Si: the Si(001) surface with 2 Ge, 1 Si and 2 H added, structure 51c585 was studied in r²SCAN, where its energy referenced to the starting point equals -0.27 eV.